Computed values

## F–P bond scission of PF* to F* + P* over the Co/Si termination of CoSi<sub>2</sub>(110)
harmonic transition-state theory on optB88-vdW//rev-vdW-DF2 results
remark: the same calculation in rev-vdW-DF2 missed its lab check on barriers
log10 k<sub>fwd</sub> (s⁻¹) at 200 °C: 9.2
log10 k<sub>fwd</sub> (s⁻¹) at 300 °C: 9.8
log10 k<sub>fwd</sub> (s⁻¹) at 400 °C: 10.1
log10 of the site-normalized backward rate constant in s⁻¹ at unit coverages, 300 °C: -1.2

## amorphous In-Zn-O with In:Zn = 5:1, O atom (neighbours In at 2.01 Å (which has 6 O), In at 2.12 Å (6 O), In at 2.16 Å (5 O); 2.68 Å from the defect) at interstitial H (charge -1; as H on metal; nearest metals In at 1.8 Å, Zn at 1.9 Å, In at 2.8 Å, Zn at 2.9 Å and In at 2.9 Å)
LAK ΔSCF on r2SCAN geometries results
remark: not checked against measurements; a learned potential made the glass; usually not the lowest form at this charge; without the cell's charged background, about 0.2 eV higher per unit of positive charge
oxygen 1s core-level binding energy minus its mean value in the film without defects: -0.59 eV

## CH<sub>3</sub>O overlayer on Ir(100), in-plane cell area 1.19 nm²
rev-vdW-DF2 results
surface work function at 5.0 adsorbates/nm²: 3.85 eV
average Bader charge per adsorbate at a coverage of 5.0 nm⁻²: -0.42 e
surface work function at 6.7 adsorbates/nm²: 3.67 eV
average Bader charge per adsorbate at a coverage of 6.7 nm⁻²: -0.45 e
surface work function at 7.6 adsorbates/nm²: 3.53 eV
average Bader charge per adsorbate at a coverage of 7.6 nm⁻²: -0.44 e

## tetragonal SrTiO3 [I4/mcm], Hg on Ti's site, net spin 1 μB at charge +1 and 0 μB at charge 0, in a metastable form at charge +1
DD-r2SCAN results
remark: one charge is never the lowest (negative U); depends on the cell's size; may include a distortion of the host itself; such barriers missed their lab check, and real ones can be far lower
classical thermal barrier for electron capture from the 1D configuration-coordinate model, starting charge state +1: 0.48 eV
ΔE<sub>b</sub> for e⁻ capture (Marcus), initial charge state +1: 0.49 eV
E<sub>b</sub> (Marcus), hole capture, q = 0: 0.02 eV

## elementary reaction AlH2(Cp)* → AlH(Cp)* + H* at the Al/Co-terminated (110) face of CoAl
harmonic transition-state theory on r2SCAN+rVV10//rev-vdW-DF2 results
remark: the same calculation in rev-vdW-DF2 missed its lab check on barriers; an adsorbate's ring lies on the surface, and has nearly left its metal; the slab's lower magnetic state isn't used
log10 k<sub>fwd</sub> (s⁻¹) at 200 °C: 12.8
log10 k<sub>fwd</sub> (s⁻¹) at 300 °C: 12.9
log10 k<sub>fwd</sub> (s⁻¹) at 400 °C: 12.9
log10 of the site-normalized backward rate constant in s⁻¹ at unit coverages, 300 °C: 11.8

## sinoite (Si<sub>2</sub>N<sub>2</sub>O), point defect Cu<sub>Si</sub>, μ<sub>tot</sub>(q = 0) = 3 μB, μ<sub>tot</sub>(q = -1) = 2 μB
HISS results
total mass-weighted distortion ΔQ (0/-1): 1.66 amu^½ Å
maximum atomic displacement between charge states 0 and -1: 0.13 angstrom

## SiH2Cl2 adsorbed on Ru/Si-terminated CsCl-type RuSi(110) precovered with 7.2 Cl per nm², 0.97 nm² cell
optB88-vdW//rev-vdW-DF2 results
remark: a rough estimate, and no saddle
penetration energy of the molecule through the preadsorbed layer vs. gas phase: 0.17 eV

## cubic Sc<sub>2</sub>O<sub>3</sub> [Ia-3], V<sub>Sc</sub>-N<sub>O</sub>, charge +4, C1 symmetry, local vibrational mode: the 5th highest of 5 found about its light atoms
r2SCAN results
remark: its lab check passed, but had no case like this
harmonic wavenumber: 746 cm-1
localised-mode wavenumber in the harmonic approximation for ¹⁵N rather than ¹⁴N on the defect's N site: 739 cm-1

## amorphous In-Zn-O with In:Zn = 1:5, O atom (neighbours Zn at 1.94 Å (which has 4 O), Zn at 1.95 Å (4 O), Zn at 2.02 Å (4 O), In at 2.23 Å (6 O); 3.99 Å from the defect) at an O vacancy (charge 0; the missing O was bonded to 2 In and 2 Zn; nearest metals In at 1.2 Å, Zn at 2.0 Å, In at 2.5 Å, Zn at 2.7 Å and Zn at 3.6 Å), spectral broadening 1 eV, measured ZnO peak used as the energy calibration standard
r2SCAN with half a core hole results
remark: not checked against measurements; a learned potential made the glass
oxygen K-edge photoabsorption cross section at peak 1 of 3: 0.95 Mb
σ<sub>abs</sub> at O K-edge peak 2 of 3: 1.24 Mb
O K-edge absorption cross section at the 3rd of 3 peaks: 0.48 Mb

## the reaction (CH3)2NNH2* → CH3N(CH2)NH2* + H* on Ru(0001) precovered with 5.9 CH3 per nm², 1.02 nm² cell
harmonic transition-state theory on optB88-vdW//rev-vdW-DF2 results
remark: the same calculation in rev-vdW-DF2 missed its lab check on clean surfaces' barriers; may be too fast, as any rise to the separated fragments isn't counted
log10 k<sub>fwd</sub> (s⁻¹) at 200 °C: 6.7
log10 k<sub>fwd</sub> (s⁻¹) at 300 °C: 7.5
log10 k<sub>fwd</sub> (s⁻¹) at 400 °C: 8.2

## perovskite BaTiO3 with 4 Na for Ba and 4 Ta for Ti in 8 formula units, one quasi-random cell, stress-free, space group Cc, pseudocubic axes a ≤ b ≤ c
PBEsol results
remark: not checked against measurements; includes local shifts around the defects
average a-axis polar displacement of titanium atoms: 0.039 angstrom
average polar displacement of Ti along b: 0.076 angstrom
average c-axis polar displacement of titanium atoms: 0.076 angstrom

## a shorted capacitor of polar (Pca21) Hf0.5Zr0.5O2 (001) between Mo(110) electrodes, 8 cation planes thick, ordered alloy, bcc Mo strained to fit the film, abrupt single-domain model, polarization counted from cubic fluorite, with Mg in place of all the outermost cations and 1 O removed for each outermost cation at its top interface, polarized toward the top interface
PBEsol on r2SCAN+rVV10 geometries results
remark: not checked against measurements; the film became distorted at an interface
Φ<sub>n</sub>(top interface) − Φ<sub>n</sub>(stoichiometric top interface): 0.83 eV

## diamond cubic Si [Fd-3m], Ga<sub>Si</sub>-B<sub>Si</sub>, μ<sub>tot</sub>(q = -1) = 1 μB, μ<sub>tot</sub>(q = -2) = 0 μB
HSE06 + one-dimensional multiphonon theory results
remark: the pair isn't bound at some charges; the carrier changes its orbital on the way; from an extrapolated curve; other routes probably dominate; such values missed their lab check badly, and real capture can be far faster
direct nonradiative multiphonon electron capture cross section at T = 300 K, initial charge state -1: 3.4e-20 cm²
direct nonradiative multiphonon electron capture cross section at T = 150 K, initial charge state -1: 4.9e-22 cm²
direct nonradiative multiphonon electron capture cross section at T = 450 K, initial charge state -1: 3e-19 cm²
electron trapping coefficient at 300 K via direct multiphonon emission, trap charge state -1 prior to capture: 7e-13 cm³/s
activation energy of the electron capture cross-section near 300 K, charge state -1: 0.15 eV

## PbZr<sub>0.5</sub>Ti<sub>0.5</sub>O<sub>3</sub>(001) thin-film capacitor (polar tetragonal P4mm phase) with TiC(001) electrodes at zero bias (short circuit), 16 cation planes thick, ending in (Zr,Ti)O2 below and PbO above, ordered alloy, rock-salt TiC strained to fit the film, abrupt single-domain model, polarized toward the top interface, at the interface that the polarization points toward
r2SCAN+rVV10 results
remark: not checked against measurements; the electrode is strained by up to 7.7%
number of contacts per unit area between film O and electrode Ti atoms: 3.1 per nm²
shortest distance from a film oxygen atom to an electrode titanium atom: 2.05 angstrom
average O–Ti contact length (O in the film, Ti in the electrode): 2.05 angstrom
number of contacts per unit area between film Pb and electrode C atoms: 6.3 per nm²
shortest distance from a film lead atom to an electrode carbon atom: 2.65 angstrom
average Pb–C contact length (Pb in the film, C in the electrode): 2.65 angstrom

## amorphous In-Ga-Zn oxide (In:Ga:Zn = 1:4:1), Ga atom (with a share of the trapped electrons; neighbours O at 1.87, 1.94 and 1.95 Å; nearest metal Ga at 2.46 Å; 1.35 Å from the defect) at an O vacancy (charge 0; the missing O was bonded to 3 Ga; nearest metals Ga at 1.4 Å, Ga at 1.7 Å, Ga at 2.0 Å, Ga at 3.3 Å and Ga at 3.7 Å)
r2SCAN results
remark: such values missed their lab check; a learned potential made the glass; includes a lasting rearrangement of the glass
C_Q(⁷¹Ga): -26.9 MHz
quadrupolar asymmetry parameter η<sub>Q</sub>: 0.30

## amorphous Ru36Si24N40, melt-quenched
r2SCAN on PBEsol geometries results
remark: some light atoms bonded to each other; its elements have begun to separate, so it may depend on the cell's size; not fully relaxed; a learned potential made the glass
DOS at the Fermi level: 0.40 states/(eV atom)

## an As vacancy with added H near the interface of Al2O3 on cation-terminated In0.5Ga0.5As(001), 7.9 Å into the In0.5Ga0.5As from interface 1, the upper cation-terminated (001) face of In0.5Ga0.5As against Al2O3
TASK results
remark: one site in one model; a metastable level in HSE06; the same calculation in HSE06 missed its lab check
energy of the +2/+1 transition level relative to the valence-band edge of In<sub>0.5</sub>Ga<sub>0.5</sub>As: 0.19 eV

## single Ti adatom on 1L-MoTe<sub>2</sub>
rev-vdW-DF2 results
remark: the same calculation in r2SCAN+rVV10 missed its lab check on barriers; a closer site of lower spin may have been missed
hopping diffusion barrier E<sub>hop</sub> along the lowest-barrier direction: 0.459 eV

## 2H-AlN, point defect P<sub>Al</sub>, μ<sub>tot</sub>(q = +2) = 0 μB, μ<sub>tot</sub>(q = +1) = 1 μB
r2SCAN results
remark: one charge is never the lowest (negative U); such values missed their lab check
E(q = +2, R<sub>eq</sub> of q = +1) − E(q = +2, R<sub>eq</sub> of q = +2): 1.93 eV
Huang-Rhys parameter for charge state +2, from the relaxed geometry of charge state +1: 29
energy of the effective phonon mode at charge +2, 1D configuration coordinate for the +2/+1 transition: 64 meV
energy of the effective phonon mode at charge +1, 1D configuration coordinate for the +2/+1 transition: 58 meV
full width at half maximum of the emission band at 0 K for hole capture at charge +1: 0.83 eV

## amorphous oxide with a metal composition of In:Ga:Zn = 3:1:1, O atom (bonded to 2 Ga and 1 Zn; 3.63 Å from the defect) at interstitial H (charge -1; as a hydroxyl; nearest metals In at 2.3 Å, Zn at 2.3 Å, Zn at 2.6 Å, In at 2.7 Å and In at 2.8 Å)
r2SCAN results
remark: such values missed their lab check; a learned potential made the glass; it may ionize in a larger cell; metals trap two of the electrons, and in HSE06 such forms are almost never as stable as charge +1
nuclear quadrupole coupling constant C_Q of ¹⁷O: 3.99 MHz
quadrupolar asymmetry parameter η<sub>Q</sub>: 0.29

## single-layer WSe<sub>2</sub> with an amorphous HfO<sub>2</sub> overlayer, O atom (bonded to 4 Hf at 2.12 to 2.26 Å; 2.4 Å from the defect's centre; 6.5 Å into the amorphous HfO2 from the interface) at an O vacancy (charge 0; 4.2 Å into the amorphous HfO2 from the interface) in a stack
HSE06 on HSE06+D3(BJ) geometries results
remark: one small model of the interface
O IAO charge (ground state): -0.77 e

## amorphous In-Zn-O with In:Zn = 2:1, In atom (bonded to 5 O; 3.60 Å from the defect) at an O vacancy holding two H (charge 0; as two H on metals; the missing O was bonded to 3 In and 1 Zn; nearest metals In at 2.0 Å, In at 2.1 Å, In at 2.4 Å, Zn at 2.7 Å and In at 3.3 Å)
HSE06 on r2SCAN geometries results
remark: such values missed their lab check, which had only other elements; a learned potential made the glass
¹¹⁵In quadrupolar coupling constant C_Q: 224 MHz

## hydroxylated m-ZrO<sub>2</sub>(-111) at a bridging OH coverage of 4.5 nm⁻², surface O atom (bonded to 3 Zr, and to Si of the adsorbate; 1.0 Å below the adsorbate-free surface's top heavy atom) beside intact adsorbed trisilylamine, 0.75 nm⁻² coverage
PBEsol ΔSCF on r2SCAN+rVV10 geometries results
remark: its lab check passed, but had no case like this
E<sub>B</sub>(O 1s) (adsorbate-free surface E<sub>vac</sub> = 0, calibrated to one experimental line): 535.11 eV
ΔBE(O 1s) vs. the substrate peak: 0.29 eV

## amorphous oxide with a metal composition of In:Ga:Zn = 2:1:1, In atom (bonded to 5 O; 2.60 Å from the defect) at interstitial H (charge -1; as H on metal; nearest metals Ga at 1.6 Å, In at 2.6 Å, Ga at 2.7 Å, Zn at 2.7 Å and Ga at 2.8 Å)
r2SCAN results
remark: not checked against measurements; a learned potential made the glass; usually not the lowest form at this charge; without the cell's charged background, about 0.2 eV higher per unit of positive charge; with the core hole its sign may differ
initial-state ΔBE(In 1s) vs. the In mean in the defect-free film: 0.37 eV
initial-state chemical shift of the In 1s XPS binding energy from the same atom's defect-free value: -0.02 eV

## Ni(111) with an adatom, reaction Ni(hfac)* → Ni(hfac)(g) at the added Ni atom (originally bonded to 3 Ni), surface area of 1.30 nm² per cell
rev-vdW-DF2//r2SCAN+rVV10 results
remark: not checked against measurements
energy change on desorption of the etch product: 2.65 eV

## amorphous oxide with a metal composition of In:Ga:Zn = 4:1:1, O atom (bonded to 3 In; 3.98 Å from the defect) at interstitial H (charge -1; as H on metal; nearest metals In at 1.8 Å, In at 3.1 Å, In at 3.4 Å, In at 3.5 Å and In at 3.5 Å)
LAK on r2SCAN geometries results
remark: such values missed their lab check; a learned potential made the glass; usually not the lowest form at this charge
nuclear quadrupole coupling constant C_Q of ¹⁷O: 4.65 MHz

## silicon and titanium co-doped tetragonal-phase ZrO<sub>2</sub> (P42/nmc), at 3.12% and 3.12% of cation sites, respectively, unstressed, disorder represented by a single Zr<sub>30</sub>SiTiO<sub>64</sub> quasirandom cell
r2SCAN+rVV10 results
remark: not checked against measurements
mean optical dielectric constant: 5.07

## Lu_W point defect in suspended monolayer 2H-WSe<sub>2</sub>
r2SCAN+rVV10 results
remark: such values missed their lab check
trap level E<sub>t</sub> − E<sub>v</sub> (+1/0): -0.19 eV
trap depth E<sub>c</sub> − E<sub>t</sub> (+1/0): 1.89 eV
(+1/0) transition level referenced to vacuum: -5.54 eV
trap level E<sub>t</sub> − E<sub>v</sub> (0/-1): 0.74 eV
trap depth E<sub>c</sub> − E<sub>t</sub> (0/-1): 0.96 eV
(0/-1) transition level referenced to vacuum: -4.60 eV

## amorphous Ga-Zn-O with Ga:Zn = 5:1, Ga atom (neighbours O at 1.81, 1.87 and 1.93 Å; nearest metal Ga at 2.97 Å; 1.5 Å from the defect) with the most spin in its sphere at an O vacancy (charge +1; the missing O was bonded to 3 Ga; nearest metals Ga at 1.5 Å, Ga at 1.7 Å, Ga at 3.0 Å, Ga at 3.2 Å and Ga at 3.6 Å)
LAK on r2SCAN geometries results
remark: not checked against measurements; a learned potential made the glass; the isotropic part lacks core polarization; this form is never the stable one in HSE06
isotropic component of the ⁶⁹Ga hyperfine coupling tensor: 1051 MHz
principal value of A(⁶⁹Ga) with the smallest magnitude: 992 MHz
principal ⁶⁹Ga HFCC (middle in magnitude): 997 MHz
⁶⁹Ga HFC tensor principal value of greatest magnitude: 1164 MHz

## short-circuited TaN(111)/Pca2_1-Hf<sub>0.5</sub>Zr<sub>0.5</sub>O<sub>2</sub>(001)/TaN(111) heterostructure with each electrode terminated by its Ta plane, 8 cation planes thick, ordered alloy, rock-salt TaN strained to fit the film, abrupt single-domain model, polarization counted from cubic fluorite, with 1 O added for each outermost cation at its top interface, at the top electrode
r2SCAN+rVV10 results
remark: this method missed its lab check; an electrode reconstructed; includes any change in the interface's bonding
ferroelectric modulation of the electron barrier height (polarisation away from minus towards the electrode): 0.19 eV
screening length λ<sub>eff</sub>: 0.014 angstrom

## amorphous HfO<sub>2</sub> with 6.7 OH groups/nm², surface Hf atom (bonded to 6 O, and to O of the adsorbate; 3.0 Å below the adsorbate-free surface's top heavy atom) beside intact adsorbed SO2, 0.84 nm⁻² coverage
r2SCAN ΔSCF on r2SCAN+rVV10 geometries results
remark: its lab check passed, but had no case like this; one small patch, and a learned potential made the glass; less sure for a transition metal in a compound
ΔBE(Hf 4f7/2) vs. the substrate peak: 0.39 eV
Hf 4f7/2 core-level shift excluding final-state screening, relative to the same line of the substrate: 0.29 eV
relaxation contribution to the Hf 4f7/2 chemical shift with respect to the substrate peak: 0.10 eV

## amorphous Ga2O3, O atom (bonded to 3 Ga at 1.78 to 2.00 Å), defect-free, quenched sample 8
HSE06 on r2SCAN geometries results
remark: such values missed their lab check; a learned potential made the glass; the sign means little, as η is near 1
nuclear quadrupole coupling constant C_Q of ¹⁷O: 5.07 MHz